Simulation summary

YNi2B2C (yttrium nickel borocarbide) (I4/mmm) was studied in DFT (PBE), where its electronic density of states near the Fermi level (within about 0.4 eV) equals 0.396 states/eV per atom. Li2AuP (P6_3/mmc) was studied in PET-OMat-S (machine-learned potential), where its formation energy from the elements equals -0.61 eV per atom. N substituting for O (4-fold site) in CsSbP2O8 (P-3) (12.5% N) was studied in DFT (PBEsol), where its total spin moment per cell equals 1 μB and its highest spin moment of any atom equals 0.562 μB. An atomically thin sheet of paralaurionite (HPbOCl) (1-layer slab) was studied in PBE0@PBE, where its calculated E_gap equals 5.11 eV. Within DFT-LDA, Al5P4As (I-4) (remark: doubtful) is found to have an electron band mass of 0.32 m_e. ordered AlP0.5Sb0.5 (R3m) was studied in LAK (remark: doubtful: it includes the strain energy of another functional's geometry), where its formation energy from the elements equals -0.39 eV per atom. Within PET-OMAD-S (machine-learned potential), a MgPbS2(010) slab (Pmmn) (t_film = 14.2 Å) is found to have a surface energy per unit area of 0.22 J m⁻². an ordered Hf0.75Zr0.25(11-20) slab (P-6m2) (t_film = 4.8 Å) was studied in DFT (PBE), where its electronic density of states near the Fermi level (within about 0.2 eV) equals 1.240 states/eV per atom. Within vdW-DF-C09, an ordered Ta0.5Nb0.5N(100) slab (Imm2) (t_film = 8.9 Å) is found to have an electronic density of states near the Fermi level (within about 0.2 eV) of 0.537 states/eV per atom. The (11-20) surface of GaAlP2 (P3m1) (5.8 Å film) was studied in DFT-LDA, where its CBM depth below vacuum equals 4.67 eV. Pt_Co (site 3 of 3) in Co3NiB2 (Cmmm) (16.7% Pt-doped) was studied in DFT (PBEsol), where its unit-cell edge length a equals 4.240 Å, its lattice parameter b equals 7.035 Å, its cell length c equals 7.159 Å, its mean dopant–neighbour distance over the 15 closest atoms equals 2.523 Å and its atomic volume change ΔΩ/Ω0 equals 5.872 %. An atomically thin sheet of CdPbO2 (P4mm) (1-layer slab) was studied in PBE0@PBE, where its calculated smallest direct gap equals 4.736 eV. ScIn4AlN6 (Pm) was studied in DFT-LDA (remark: doubtful: it includes the strain energy of another functional's geometry), where its formation energy from the elements equals -0.58 eV per atom. Mg7CdS4Te2Se2 (Pm) was studied in PET-MAD-S 1.6+D3(BJ) (machine-learned potential), where its modulus of rigidity (Hill average) equals 17.61 GPa, its VRH Young's modulus equals 47.30 GPa, its highest Γ-point phonon frequency of the simulation cell equals 370.2 cm^-1, its excess enthalpy over a mechanical mixture of Pm Cd4S2TeSe and Pm Mg4S2TeSe equals 4.424 meV atom⁻¹, its ν_VRH equals 0.343 and its longitudinal acoustic velocity (polycrystalline average) equals 4.722 km/s. The (110) surface of AlN (F-43m) (18.6 Å film) was studied in DFT (r2SCAN), where its ionization energy equals 5.82 eV. As measured, AlN (P63mc) has an ionisation energy of 9.5 eV (air-exposed epitaxial film, unchanged after sputter and anneal, synchrotron ARUPS). Within DFT-LDA, a neutral Ge vacancy (4-fold site) in Ge5SiN8 (R-3m) (28-atom cell, from the pure elements) (remark: doubtful: it includes the strain energy of another functional's geometry) is found to have a formation enthalpy of 8.62 eV.